Simulation summary

Ge7C [P-43m], neutral interstitial carbon, 32-atom simulation cell | GFN1-xTB (tight binding) | density of electronic states g(E) within roughly 0.4 eV on either side of the Fermi level: 0.233 states/eV per atom